3C-silicon carbide, neutral native carbon interstitial (C(i)), silicon-rich, 54 atoms/cell / PBE+D3 (remark: doubtful: it includes the strain energy of another functional's geometry) / energy of formation: 7.46 eV
dinickel boride (space group I4/mcm, #140), neutral nickel monovacancy (V(Ni)), boron-rich, 24 atoms/cell / PET-MAD-S 1.6 (machine-learned potential) / energy of formation: 0.89 eV
CaSrF4 (space group R-3m, #166), neutral fluorine monovacancy (V(F)) (10-fold site), supercell size: 24 atoms, reference: pure elements / SevenNet-0+D3(BJ) (machine-learned potential) / energy of formation: 6.52 eV
B2 ScCu (space group Pm-3m), neutral Sc vacancy, 32-atom cell, Cu-rich / PBE / energy of formation: 1.77 eV
lithium (space group Im-3m, #229), neutral carbon at an interstitial site (C(i)), supercell size: 54 atoms, reference: pure elements / PET-OMat-S (machine-learned potential) / energy of formation: 1.48 eV
Ga5AlP3Sb3 (space group P3m1, #156), neutral native phosphorus interstitial (P(i)), supercell size: 36 atoms, reference: pure elements / PBEsol (remark: doubtful: it includes the strain energy of another functional's geometry) / energy of formation: 1.31 eV
Si2GeC (space group P-4m2, #115), neutral carbon monovacancy (V(C)), supercell size: 32 atoms, reference: pure elements / PBE (remark: doubtful) / energy of formation: 0.51 eV
Sn2Si4C5Ge (space group Pm, #6), neutral carbon antisite on the tin site (C(Sn)) (4-fold site), supercell size: 24 atoms, reference: pure elements / LDA (remark: doubtful: it includes the strain energy of another functional's geometry) / energy of formation: 2.32 eV
Bi3SbSe2Te4 (space group Cm, #8), neutral selenium monovacancy (V(Se)) (site 1 of 2), supercell size: 30 atoms, reference: pure elements / r²SCAN+D4 (remark: doubtful: it includes the strain energy of another functional's geometry) / energy of formation: 1.77 eV
Cd3Zn3S4Se2 (space group P3m1, #156), neutral selenium monovacancy (V(Se)) (next to 3 Cd and 1 Zn), supercell size: 36 atoms, reference: pure elements / LDA (remark: doubtful: it includes the strain energy of another functional's geometry) / energy of formation: 2.81 eV
MgGa3 (space group P63/mmc), neutral Mg vacancy, 24-atom cell, Mg-rich / BLYP (remark: doubtful: it includes the strain energy of another functional's geometry) / energy of formation: -0.53 eV
In2Al2P3Bi (space group Pm, #6), neutral bismuth antisite on the indium site (Bi(In)) (next to 1 Bi and 3 P), supercell size: 32 atoms, reference: pure elements / r²SCAN+D4 / energy of formation: 1.94 eV